rev-vdW-DF2//r2SCAN+rVV10 gives the etch step (*O)2SiF2 + HF(g) → (*O)SiF3 + *OH (HF breaking the Si-O back bond; once the site has reacted with 1 HF) on amorphous SiO₂ terminated with free OH groups at 1.4 per nm² (Si site with initial bond lengths Si-F 1.58, 1.58 Å and Si-O 1.59, 1.60 Å, breaking the 1.60 Å bond, 1.45 nm² cell) (remark: not checked against measurements; one patch of a glass that a learned potential made; one site of one small amorphous model; the surface is metastable, as it has a lower form) a pre-reaction adsorption energy (negative = favorable) of -0.43 eV, a reaction energy ΔE_r (product relative to isolated reactants) of -0.32 eV and an E(product) − E(separated reactants) at the best site found of -0.57 eV.

rev-vdW-DF2//r2SCAN+rVV10 predicts that the reaction SiH4(g) → SiH3* + H* (dissociative adsorption) at the two atoms of the upper terrace's last dimer (bare Si and bare Si) on Si(001)-(2×1) with SB steps having rebonded edges and H passivation away from the reaction site (lateral cell area of 4.73 nm²) (remark: not checked against measurements) has an adsorption energy prior to reaction, negative for binding of -0.24 eV and a ΔE_rxn from the separated reactants to the product of -2.07 eV.

HSE06-D3(BJ)//r2SCAN+rVV10 predicts that the reaction O-H* + AlMe3 → O-AlMe2* + CH4 (first ligand exchange) on hydroxylated monoclinic HfO2(001), with 7.6 bridging OH per nm² (lateral cell size 1.06 nm²) (remark: not checked against measurements) has an adsorption energy prior to reaction (negative values indicate binding) of -1.90 eV, a net energy change from isolated reactants to isolated products of -2.43 eV, a reaction energy ΔE at the best site sampled, with reactants and products at infinite separation of -3.31 eV, an energy change on going from infinitely separated reactants to surface-bound products, before any desorb of -2.72 eV and an E_des of the gas-phase product of 0.29 eV.

rev-vdW-DF2//r2SCAN+rVV10 gives the reaction NH3(g) → NH2* + H* (dissociative adsorption) at the two atoms of one dimer (bare Ge and bare Ge) on clean Si(001) 2×1 (lateral cell area of 2.36 nm²) (remark: not checked against measurements; the adsorbed state is at another site) an adsorption energy prior to reaction, negative for binding of -1.43 eV.